Calculated properties

| crystal | theory | work of interfacial separation [J/m2] | minimum interfacial distance [Å] | interface dipole [eV] |
|---|---|---|---|---|
| Fm-3m BaF2(111) on C2/c CaGa4O7(20-1) | r²SCAN+rVV10 | 0.981 | 1.91 | -1.21 |